Computed values

β-Si3N4 in P63/m, C on Si's site next to Hf on Si's site, net spin 1 μB at charge +1 and 0 μB at charge 0, in a metastable form at charge +1 by HSE06 hybrid DFT -> transition level above valence band (+1/0) 0.18 eV, transition level below conduction band (+1/0) 5.59 eV
galena (PbS) in Fm-3m, Cl on S's site, in the growth that favours it most, with chemical potentials relative to the elements of -2.19 eV for Cl and -1.34 eV for S by r²SCAN+rVV10 with HSE06 band edges (remark: not checked against measurements) -> formation energy with Fermi level at valence band top (charge +1) -0.41 eV, formation energy with Fermi level in mid gap 0.00 eV
gas-phase dissociative electron attachment e⁻ + P(SiMe3)Cl2 → PCl2⁻ + SiMe3 by CCSD(T)//ωB97X-D3(BJ) (remark: not checked against measurements) -> thermochemical threshold energy at 0 K 1.30 eV
antipolar orthorhombic (Pbca) ZrO₂ doped with 12.5 cat.% Tb, charge-compensated by oxygen vacancies on 3.12% of the O sites, σ = 0, single SQS configuration, Zr₂₈Tb₄O₆₂ by DFT (PBEsol) (remark: not checked against measurements; a more distorted form of the stress-free polar phase is lower) -> energy relative to the polar Pca21 phase -13.5 meV per formula unit
bare AlN(10-10), surface N atom (bonded to 3 Al, and to Si of the adsorbate; 0.1 Å above the adsorbate-free surface's top heavy atom; one of 2 alike) beside reacted trisilylamine (split into H7NSi3 (on N) and 2 × H (on Al)), coverage 1.08 per nm² by r²SCAN on r²SCAN+rVV10 geometries (remark: other products may be lower) -> Bader charge of N (ground state) -2.39 e, Bader charge of N (with the core hole, counting its charge) -1.78 e
LiNbO3-type LiTaO₃, Be_Ta center by r²SCAN with HSE06 band edges (remark: the carriers may be the host's own; a charge may not be stable; the host's gap is unsure; the carriers probably lie mostly on the host's atoms) -> transition level above valence band (+3/+2) 0.53 eV, transition level below conduction band (+3/+2) 4.91 eV
migration of Ru atoms along the symmetric Σ7 [1̄11] tilt grain boundary on the (321) plane in fcc Rh by r2SCAN meta-GGA (remark: this method missed its lab check) -> migration barrier of the pair of substitutional Ru and a vacancy on Rh sites (along [-111]) 1.05 eV, migration barrier of the pair of substitutional Ru and a vacancy on Rh sites (along [1-45]) 1.22 eV, migration barrier of the Ru interstitial or interstitialcy (along [-111]) 1.51 eV
rupture of the Si–N linkage of Si(OH)F₂–NHSiH₃ (a molecular model of silicon nitride) by H₃PO₄ and H₃O⁺ acting together in water, 3 more waters included explicitly, 1 mol dm⁻³ etchant with its components already associated, proceeds associatively by ωB97M-V/SMD//B3LYP-D4 (remark: this method missed its lab check; ωB97M-V's Si-N barriers are far below those from measured etch rates) -> Gibbs energy barrier at 25 °C (largest rise from the reactants or any minimum reached first) 51.3 kJ/mol, log10 of the Eyring rate per bond in s⁻¹ (25 °C, 1 mol/L of preassociated etchant) 3.8
third intermediate in the aqueous cleavage of the Si-Si bond of SiF3-SiH(SiH3)2 (a cluster model of silicon) by water, 3 further explicit waters, in pure water, associative path; at this point: adduct by ωB97M-V/SMD//B3LYP-D4 -> Si-Si Wiberg bond order (bond to the leaving group) 0.86, intrinsic atomic orbital charge on the central Si 1.68 e, intrinsic atomic orbital charge on the leaving Si -0.09 e, Si-O Wiberg bond order (new bond) 0.66
amorphous In-Ga-Zn-O (In:Ga:Zn = 10:1:1), O atom (bonded to 4 In; 2.76 Å from the defect) at an O vacancy holding two H (charge +2; as one H on metal and a hydroxyl; the missing O was bonded to 2 Ga and 1 Zn; nearest metals Ga at 1.8 Å, Zn at 1.9 Å, Ga at 2.8 Å, Ga at 3.2 Å and In at 3.5 Å) by r2SCAN meta-GGA (remark: not checked against measurements; a learned potential made the glass; without the cell's charged background, about 0.2 eV higher per unit of positive charge; with the core hole its sign may differ) -> initial-state O 1s binding-energy shift (relative to its element's mean in the defect-free film) 0.18 eV, initial-state O 1s binding-energy shift (relative to the same atom without the defect) 0.10 eV
adsorbed Pd monomer on clean HfO₂(1̄11) (monoclinic phase) by transition-state theory on rev-vdW-DF2 with r²SCAN+rVV10's prefactor (remark: the same calculation in r2SCAN+rVV10 missed its lab check on barriers) -> rate per path of hopping in the easiest direction (25 °C) 2600 s⁻¹, rate per path of hopping in the easiest direction (100 °C) 180000 s⁻¹, rate per path of hopping in the easiest direction (250 °C) 2.2e+07 s⁻¹, rate per path of hopping in the easiest direction (400 °C) 3.2e+08 s⁻¹
solid Re(C5HMe4)O3 (C5HMe4 has SMILES Cc1c(C)c(C)[cH-]c1C), molecular crystal, space group P21/c by r²SCAN-D4//rev-vdW-DF2 (remark: the same calculation in rev-vdW-DF2 missed its lab check on differences between like compounds) -> static sublimation energy (no vibrations) 119.8 kJ/mol, sublimation enthalpy at 298 K 114.1 kJ/mol, D4 dispersion part of the static sublimation energy 53.8 kJ/mol
trigonal W₂C in P3̄1m, cadmium impurity atoms dissolved, Δμ_i ≤ 0 and vacancy E_f ≥ 0 as the only bounds on the rich limits, no limits from other compounds by r2SCAN meta-GGA (remark: not checked against measurements) -> equilibrium activation energy of diffusion as an interstitial, from its most stable site (W-rich) 5.97 eV, equilibrium activation energy of diffusion as an interstitial, from its most stable site (C-rich) 6.01 eV
baddeleyite (ZrO₂), nearest-neighbor Hᵢ–Mg_Zr pair, charge 0, spin 1/2, about C1 symmetry, nucleus: O with 2 Zr at 2.08 to 2.12 Å and 1 O at 2.35 Å, with the most spin by DD-PBE0 on HSE06 geometries (remark: this charge is never the stable one) -> isotropic ¹⁷O hyperfine coupling a -40.1 MHz, axial ¹⁷O hyperfine coupling b (A∥ = a + 2b) -107 MHz, quadrupole coupling eQVzz/h of ¹⁷O -12.3 MHz, net spin on the atom (in its Voronoi cell) 0.699 electrons
hydroxylated wurtzite ZnO(101̄0) (OH_t 3.0 nm⁻², OH_br 3.0 nm⁻², H₂O 3.0 nm⁻²), Zr atom (in C6H18N3Zr; bonded to 3 N, and to 2 O of the surface) of the adsorbed product of the step O-H* + Zr(NMe2)4 → O-Zr(NMe2)3* + HNMe2, surface concentration Γ = 0.75 nm⁻² by r²SCAN+rVV10 (remark: the product may have lower forms) -> shortest bond length Zr-N 2.06 Å, longest bond length Zr-N 2.09 Å, shortest bond length Zr-O (to the surface) 2.13 Å, longest bond length Zr-O (to the surface) 2.23 Å, height above the adsorbate-free surface's top heavy atom 1.7 Å
HfSiO4 in I41/amd, B on Si's site next to Y on Hf's site, charge -1, spin 1/2, about Cs symmetry, nucleus: O with 1 Si at 1.63 Å and 2 Hf at 2.12 to 2.24 Å, 4.56 Å from the atom with the most spin, mean of 2 alike by HSE06 hybrid DFT -> isotropic ¹⁷O hyperfine coupling a -2.42 MHz, axial ¹⁷O hyperfine coupling b (A∥ = a + 2b) -2.47 MHz, net spin on the atom (in its Voronoi cell) 0.013 electrons, net p spin on the atom (in its PAW sphere) 0.011 electrons
Re_4/hydroxylated α-Al₂O₃(0001) with 15.3 μ-OH per nm², lowest-energy structure found, unreacted with the surface by r²SCAN+rVV10 (remark: this method missed its lab check; may include a change of the surface itself) -> energy to detach one atom as an isolated adatom 4.51 eV
α-quartz SiO₂(101̄0) surface with vicinal silanols at 7.6 per square nanometre, Cl atom (bonded to Hf; 4.6 Å above the adsorbate-free surface's top heavy atom) of intact adsorbed HfCl4, surface concentration Γ = 0.76 nm⁻² by HSE06 ΔSCF on r²SCAN+rVV10 geometries (remark: not checked against measurements) -> core-level Cl 2p3/2 binding-energy shift (relative to Cl bonded to Hf in gaseous HfCl4) -1.60 eV
diamond cubic Si in Fd-3m, Ga on Si's site next to S on Si's site, in its lowest form at each charge by HSE06 hybrid DFT -> relaxation volume (charge +1, Fermi level at the valence band top) 2.9 Å³, relaxation volume (charge +1, Fermi level at the conduction band bottom) 0.1 Å³, slope of the formation energy with tensile biaxial strain in the (001) plane (charge +1, Fermi level at the valence band top) -22 meV/%, slope of the formation energy with tensile strain under uniaxial stress along [110] (charge +1, Fermi level at the valence band top, minimum over orientations) -13 meV/%, slope of the formation energy with tensile strain under uniaxial stress along [110] (charge +1, Fermi level at the valence band top, maximum over orientations) -8 meV/%
cubic Mo₃Si in Pm3̄n, W diffusing by the vacancy mechanism, on the Mo sublattice, in a pair with one Mo vacancy by r2SCAN meta-GGA (remark: not checked against measurements; an upper bound; activation energies built on it missed their lab check) -> migration barrier (along [100]) 3.29 eV, upper bound on the migration barrier (in all three dimensions) 3.53 eV, top of the highest hop in which the guest moves (above the lowest guest-vacancy pair) 1.62 eV
BP (F-43m) with Ge on 6.25% of the B sites (2.7×10²¹ cm⁻³), periodic array of neutral dopants, at the undoped r2SCAN lattice, no spin-orbit coupling by LAK on r²SCAN geometries (remark: not checked against measurements) -> number of free electrons per dopant 1
aqueous-phase reaction in which the HO₂⁻ anion oxidizes the Si-H bond of a Si(SiH₃)₃-H cluster used to model silicon, etchant 1 mol dm⁻³, 1 additional explicit solvent water, stepwise oxidation by ωB97M-V/SMD//B3LYP-D4 (remark: this method missed its lab check; probably too high, as this functional overestimates saddles with a long O-O bond; with so few waters the barrier may be far off) -> Gibbs energy barrier at 25 °C (largest rise from the reactants or any minimum reached first) 85.7 kJ/mol, log10 of the Eyring rate per bond in s⁻¹ (25 °C, 1 mol/L of etchant) -2.2, log10 of the second-order Eyring rate constant per bond in L mol⁻¹ s⁻¹ (25 °C, dilute limit) -2.2
oxygen vacancy near the interface of silicon (001) with SiO₂, 0.1 Å into the Si from interface 1, total charge 0, reaction: Si-Si + HF → Si-F + H-Si by r²SCAN+rVV10 + transition-state theory with a kT/h prefactor (remark: one path at one site in one model; not checked against measurements) -> log10 of the zero-point-corrected forward rate per second (at 125 °C) -2.9, log10 of the zero-point-corrected forward rate per second (at 400 °C) 3.8, log10 of the zero-point-corrected reverse rate per second (at 125 °C) -10.8, log10 of the zero-point-corrected reverse rate per second (at 400 °C) -0.9
amorphous In-Ga-Zn-O (In:Ga:Zn = 5:1:6), Zn atom (bonded to 4 O; 2.44 Å from the defect) at interstitial H (charge +1; as a hydroxyl; nearest metals Zn at 2.4 Å, Ga at 2.6 Å, Zn at 2.6 Å, Zn at 2.7 Å and In at 2.8 Å) by LAK on r²SCAN geometries (remark: such values missed their lab check; a learned potential made the glass; the sign means little, as η is near 1) -> quadrupole coupling C_Q of ⁶⁷Zn -12.2 MHz